With PBEsol+SOC, we obtain for tetragonal U2N2Te (I4/mmm, no. 139) (+1.8% shear strain between [100] and [001]) a theoretical bandgap energy of 0.00 eV.